[r2SCAN] orthorhombic Hf2Pd3In [Cmmm, #65]: colour CIELAB (L*) = 72, colour CIELAB (a*) = 7, colour CIELAB (b*) = 9, colour CIELAB (C*) = 11
[r2SCAN] La2AuZn5 [Cmcm]: colour CIELAB (L*) = 82, colour CIELAB (a*) = 1, colour CIELAB (b*) = 2, colour CIELAB (C*) = 2
[r2SCAN] rhombohedral YZn9In2 [R-3m, #166]: colour CIELAB (L*) = 89, colour CIELAB (a*) = -1, colour CIELAB (b*) = -1, colour CIELAB (C*) = 1
[r2SCAN] tetragonal KNb4O6 [P4/mmm, #123]: colour CIELAB (L*) = 69, colour CIELAB (a*) = 3, colour CIELAB (b*) = 1, colour CIELAB (C*) = 3
[r2SCAN] tetragonal Hf4SnGe [P4/mcc, #124]: colour CIELAB (L*) = 73, colour CIELAB (a*) = 1, colour CIELAB (b*) = 0.00, colour CIELAB (C*) = 1
[r2SCAN] tetragonal HfPd9Cu2 [P4/mmm, #123]: colour CIELAB (L*) = 80, colour CIELAB (a*) = 2, colour CIELAB (b*) = -1, colour CIELAB (C*) = 2
[r2SCAN] orthorhombic YIrIn2 [Cmcm, #63]: colour CIELAB (L*) = 76, colour CIELAB (a*) = 1, colour CIELAB (b*) = 0.00, colour CIELAB (C*) = 1
[r2SCAN] orthorhombic La2Au3Ga5 [Ibam, #72]: colour CIELAB (L*) = 77, colour CIELAB (a*) = 1, colour CIELAB (b*) = 2, colour CIELAB (C*) = 2
[r2SCAN] tetragonal La2RhPdAs2O2 [P-4m2, #115]: colour CIELAB (L*) = 64, colour CIELAB (a*) = -3, colour CIELAB (b*) = -1, colour CIELAB (C*) = 3
[r2SCAN] Ag4In [I4/m]: colour CIELAB (L*) = 88, colour CIELAB (a*) = 4, colour CIELAB (b*) = 4, colour CIELAB (C*) = 5
[r2SCAN] tetragonal CaAl3Ge [I4mm, #107]: colour CIELAB (L*) = 80, colour CIELAB (a*) = -3, colour CIELAB (b*) = 1, colour CIELAB (C*) = 3
[r2SCAN] trigonal BaMgCu2Si2 [P-3m1, #164]: colour CIELAB (L*) = 67, colour CIELAB (a*) = 0.00, colour CIELAB (b*) = -8, colour CIELAB (C*) = 8